DFT results

| formula | symmetry | system | method | remark | E_vac − E_CBM [eV] |
|---|---|---|---|---|---|
| SrMgZn2F8 | Cmmm | (010) surface, 10.6 Å film | HISS | - | 2.2 |
| HgTe2Zn | I-42d | (110) surface, film thickness 6.7 Å | DFT-HSE06 | - | 3.6 |
| MoSeTe | Pnnm | sheet, 1 layer | HSEsol | - | 3.6 |
| Cu2GaInSe2Te2 | C2 | (100) surface, film thickness 5.9 Å | DFT-r2SCAN | - | 3.9 |
| MgZr3Pt2PdAl2 | Amm2 | (110) surface, 3.5 Å film | DFT-HSE06 | doubtful: this k-mesh is coarse for a metal | 3.6 |
| CaMg2PBi | P3m1 | (11-20) surface, 8.9 Å film | DFT-r2SCAN | - | 3.1 |
| HgSnTe4Tl2 | I-42m | (100) surface, film thickness 12.6 Å | DFT-PBEsol | - | 4.7 |
| P2S3 | Pmn21 | sheet, 4 layers | rVV10 | - | 3.9 |
| PS3Zn | P-1 | sheet, N = 2 layers | HSE06+D3 | - | 2.9 |
| Tl2Cu2ZrS4 | C2/m | (010) surface, 3.7 Å film | DFT-PBEsol | - | 4.3 |
| In2Te3 | - | aluminum incorporated on the indium sublattice (site 1 of 2) in a sheet, 1 out of 14 | DFT-PBEsol | - | 3.9 |
| Pb5S6Sn | P2/m | (110) surface, film thickness 3.6 Å | DFT (LDA) | - | 3.9 |
| CuLa3O6 | P2/m | (110) surface, film thickness 12.6 Å | DFT-HSE06 | - | 3.9 |
| BrCl2LiMg | P2_1/m | (010) surface, film thickness 9.4 Å | DFT-r2SCAN | - | 1.9 |
| SiTe | C2 | sheet, N = 3 layers | MS1 | - | 3.4 |
| In2Ga2BAs5 | I-4m2 | (100) surface, 7.9 Å film | DFT (LDA) | - | 4.6 |